Computed values

Crystal, Space group, Case, Theory, Remark, Result
cubic RuSi, Pm-3m, "vanadium diffusing by the vacancy mechanism, replacing silicon, with a silicon-site vacancy as its partner", r2SCAN meta-GGA, this method missed its lab check; the lone guest isn't fully relaxed, activation energy of diffusion at a fixed vacancy concentration 3.91 eV
"Al₂O₃(0001) (α phase, bare surface)", -, "band of the symmetric C-H stretch of CH3 bonded to Si (2 modes per cell) at the reacting site after the step SiMe3Cl → SiMe3* + Cl*, cell covering 1.4 square nanometres", r2SCAN+rVV10, "not checked against measurements; other bonds also changed, which the equation doesn't show; the product may have lower forms", "infrared intensity (per cell, field normal to the surface) 4.5 km/mol"
the reaction MoH2* + H* → MoH* + H2* on Mo/Si-terminated tetragonal MoSi2(110), -, -, RPBE//rev-vdW-DF2, this method puts whole depositions too far uphill, reaction energy (each species adsorbed separately) 0.60 eV
rock-salt PbS, -, "Sn atom occupying a S lattice site (Sn_S), μi = μi(pure element) for every species", r2SCAN+rVV10 with HSE06 band edges, a lower state may be missing; not checked against measurements, formation energy with Fermi level in mid gap 3.27 eV; most stable charge with Fermi level in mid gap -2 e
"N(CH₃)₂ dissociation step Al(N(CH₃)₂)3* → Al(N(CH₃)₂)2* + N(CH₃)₂* on Al/Ni-terminated NiAl(110), Cl precoverage 6.1 nm⁻²", -, 1.64 nm² of surface per periodic cell, RPBE//rev-vdW-DF2, "the layer rearranges into a higher form than its reference, and a lower one may exist; the search may have missed a lower arrangement of the layer; the reactant is unbound in this method, so this means little", activation barrier from the adsorbed reactant 0.65 eV
amorphous gallium zinc oxide with an atomic Ga:Zn ratio of 2:1, -, "O atom (bonded to 2 Ga and 1 Zn at 1.87 to 1.96 Å), pristine, quenched model 6", r2SCAN meta-GGA, such values missed their lab check; a learned potential made the glass, quadrupole coupling C_Q of ¹⁷O 5.28 MHz; field-gradient asymmetry η 0.41
HfO2, Pca21, "C on O's site next to Ta on Hf's site, in its lowest form at each charge", HSE06 hybrid DFT, its two charges lie on unlike sites or axes; not checked against measurements, transition level above the valence band top at a hydrostatic volume change of -1.5% (+3/-1) 2.840 eV; transition level above the valence band top at a hydrostatic volume change of +1.5% (+3/-1) 2.856 eV; transition level above the valence band top at -2% biaxial strain in the (001) plane (+3/-1) 2.800 eV; transition level above the valence band top at +2% biaxial strain in the (001) plane (+3/-1) 2.885 eV; transition level above the valence band top at -1% strain under uniaxial stress along [100] (+3/-1) 2.832 eV; transition level above the valence band top at +1% strain under uniaxial stress along [100] (+3/-1) 2.858 eV
amorphous HfO2 on amorphous InGa3Zn2O8, -, O atom (bonded to 2 Ga at 1.81 to 1.88 Å and 1 Zn at 1.93 Å; 3.2 Å from the defect's centre; 5.6 Å into the amorphous InGa3Zn2O8 from the other interface) at an O vacancy with added N (charge -1; 6.2 Å into the amorphous InGa3Zn2O8 from the interface) in a stack, HSE06 ΔSCF, atoms' shifts narrowly missed their lab check; one small model of the interface; includes a wider rearrangement of the stack, core-level O 1s binding-energy shift (relative to the same atom without the defect) -0.37 eV
"amorphous multicomponent oxide with In, Ga and Zn cations in a mole ratio of 4:2:3", -, "O atom (neighbours Zn at 1.98 Å (which has 4 O), Zn at 2.03 Å (4 O), In at 2.10 Å (3 O), In at 2.17 Å (4 O); 2.88 Å from the defect) at an O vacancy holding one H (charge 0; as H on metal; the missing O was bonded to 2 In and 1 Zn; nearest metals Zn at 1.8 Å, In at 1.8 Å, In at 3.3 Å, Ga at 3.5 Å and In at 3.5 Å)", r2SCAN meta-GGA, not checked against measurements; a learned potential made the glass; it may ionize in a larger cell; this form is never the stable one in HSE06, isotropic ¹⁷O hyperfine coupling -72.0 MHz; principal ¹⁷O hyperfine value (smallest in size) -60.0 MHz; principal ¹⁷O hyperfine value (middle in size) -60.0 MHz; principal ¹⁷O hyperfine value (largest in size) -97.0 MHz
wurtzite GaN, -, "Fe atom occupying a Ga lattice site adjacent to a S atom occupying a N lattice site (Fe_Ga–S_N), charge +1, spin 5/2, about C3v symmetry, nucleus: Ga with 3 N at 1.91 Å and 1 S at 2.26 Å, 3.75 Å from the atom with the most spin, mean of 3 alike", DD-PBE0 on HSE06 geometries, -, quadrupole coupling eQVzz/h of ⁶⁹Ga 42.1 MHz; net spin on the atom (in its Voronoi cell) 0.007 electrons
orthorhombic Si₂Ti, Fddd, Cr atom occupying a Si lattice site (Cr_Si), PBEsol on r2SCAN geometries, -, magnetic moment of Cr 0.68 μB
a bilayer of GaSe-type In2SSe (S-In-In-Se from the bottom) on InSe in AbbA AccA stacking, -, "sites lettered from the bottom, anions in capitals, strained to a common lattice", HSE06-D3(BJ) on r2SCAN+rVV10 geometries, not checked against measurements, electrostatic potential step (vacuum above minus below) 204.3 mV
α-cristobalite SiO₂(101) with 4.9 × 10¹⁴ F atoms per cm², -, "ligand transfer F* + SiF2Cl2 → Cl* + SiF3Cl, which hands Cl to a top Si atom (originally bonded to 3 O and 1 F), simulation cell with a 1.63 nm² cross-section parallel to the surface", transition-state theory on rev-vdW-DF2//r2SCAN+rVV10, r2SCAN+rVV10 missed its lab check on barriers, "log10 of the rate of crossing the barrier in s⁻¹ (from the gas at 1 Torr, per free site, 150 °C) -19.9; log10 of the rate of crossing the barrier in s⁻¹ (from the gas at 1 Torr, per free site, 250 °C) -16.0; log10 of the rate of crossing the barrier in s⁻¹ (from the gas at 1 Torr, per free site, 350 °C) -13.3; log10 of the rate constant of crossing the barrier in s⁻¹ (from the adsorbed state, 150 °C) -11.3; log10 of the rate constant of crossing the barrier in s⁻¹ (from the adsorbed state, 250 °C) -6.9; log10 of the rate constant of crossing the barrier in s⁻¹ (from the adsorbed state, 350 °C) -4.0"
NH₃ adsorbed on the (10-15) surface of ruthenium precovered with 1.2 dmpd per nm², -, "1.69 nm² cell, dmpd: 2,4-dimethylpentadienyl", optB88-vdW//rev-vdW-DF2, the same calculation in rev-vdW-DF2 missed its lab check on clean surfaces, adsorption energy (negative if bound) -1.21 eV
hexagonal AlCTi₂, P6₃/mmc, "Na diffusing by the vacancy mechanism, replacing aluminum, with an aluminum-site vacancy as its partner", RPBE on r2SCAN geometries, the same calculation in r2SCAN missed its lab check; a structure wasn't relaxed in its final electronic state, activation energy of diffusion at a fixed vacancy concentration 0.70 eV
OH-terminated amorphous InGaZnO₄ (6.9 OH nm⁻²), -, "In atom (in ClHInO; bonded to O and Cl, and to 3 O of the surface) of the adsorbed product of the step O-InCl2* + H2O → O-InCl(OH)* + HCl (earlier: InCl3 monomer binds at O-H and loses Cl as HCl), adsorbed at a surface density of 0.86 × 10¹⁴ per cm²", PBEsol ΔSCF on r2SCAN+rVV10 geometries, "its lab check passed, but had no case like this; one small patch, and a learned potential made the glass; the surface is metastable, as it has a lower form; its calibration, in a metal, may not carry over; the product may have lower forms", "core-level In 3d5/2 binding energy (from the vacuum level of the adsorbate-free surface, calibrated to one measured line) 449.73 eV"
oxidation of the Si-Si bond in the silicon cluster model Si(SiH₃)(OH)₂-SiH₃ by Cl₂ in aqueous solution, -, "extra explicit H2O: 3, etchant: 1 mol/L, mechanism: one-step oxidation", ωB97M-V/C-PCM//B3LYP-D4, this method missed its lab check, "Gibbs energy barrier at 25 °C (largest rise from the reactants or any minimum reached first) 72.0 kJ/mol; log10 of the Eyring rate per bond in s⁻¹ (25 °C, 1 mol/L of etchant) 0.2"
the reaction HCOOH* → HCO* + OH* on Ir(111) precovered with 1.9 (EtCp) per nm², -, 1.61 nm² cell, harmonic transition-state theory on rev-vdW-DF2, this method missed its lab check on clean surfaces' barriers, "log10 of the forward rate constant in s⁻¹ (200 °C) 7.3; log10 of the forward rate constant in s⁻¹ (300 °C) 7.8; log10 of the forward rate constant in s⁻¹ (400 °C) 8.1; log10 of the backward rate constant in s⁻¹ (300 °C, per site at unit coverages) 9.1"
clean Al-adatom AlN(000-1)-(2×2) surface, -, "reaction HCl(g) → Cl* + H* (dissociative adsorption; Cl goes to the Al adatom and H to the N rest atom) at an adatom and the nearest rest atom (bare Al and bare N), cell cross-section 1.00 nm² parallel to the surface", ωB97M-V//r2SCAN+rVV10, not checked against measurements, reaction energy (from the separated reactants to the product) -4.34 eV
"aqueous conversion of [Ru(C3H3O4)(H2O)4]⁺ (octahedral, singlet, ligand bound by 2 carboxyl O, protonated at carboxyl O) to [Ru(C3H3O4)(H2O)5]⁺ (octahedral, singlet, ligand bound by 1 carboxyl O, protonated at carboxyl O)", -, "balanced by liquid water; ligand, in any protonation state: malonate", PBE0-D3(BJ)/SMD//B3LYP-D4 with no outer waters, not checked against measurements, standard Gibbs energy change at 25 °C 6.4 kJ/mol
"amorphous multicomponent oxide with In, Ga and Zn cations in a mole ratio of 1:4:1", -, "O atom (neighbours Ga at 1.86 Å (which has 4 O), In at 2.07 Å (5 O), In at 2.08 Å (6 O); 2.48 Å from the defect) at interstitial H (charge -1; as H on metal; nearest metals In at 1.7 Å, Ga at 2.6 Å, In at 2.7 Å, Ga at 2.8 Å and Zn at 2.8 Å)", HSE06 ΔSCF on r2SCAN geometries, "not checked against measurements; a learned potential made the glass; usually not the lowest form at this charge; without the cell's charged background, about 0.2 eV higher per unit of positive charge", core-level O 1s binding-energy shift (relative to its element's mean in the defect-free film) -0.21 eV
vapor-phase ligand metathesis of HfF₄ with In(CH₃)₃ giving Hf(CH₃)F₃ and In(CH₃)₂F, -, -, CCSD(T)//ωB97X-D3(BJ), not checked against measurements, reaction enthalpy at 298 K 97.7 kJ/mol
cyclo[CCHCHCHCH]* → cyclo[CCCHCHCH]* + H* on Si/Ti-terminated Ti₅Si₃(0001), -, -, RPBE//rev-vdW-DF2, the program warned about an electronic state, activation barrier from the adsorbed reactant 0.37 eV
β-Si3N4(0001) with 6.0 OH and 6.0 NH per nm², -, "reaction O-H* + WF6 → O-WF5* + HF (first ligand exchange), 1.50 nm² cell", RPBE//r2SCAN+rVV10, r2SCAN+rVV10 missed its lab check on barriers; a lower path may exist; other bonds change too, "activation barrier (from the adsorbed state) 0.93 eV; overall barrier (largest rise from any state to a later one, desorption included) 1.66 eV"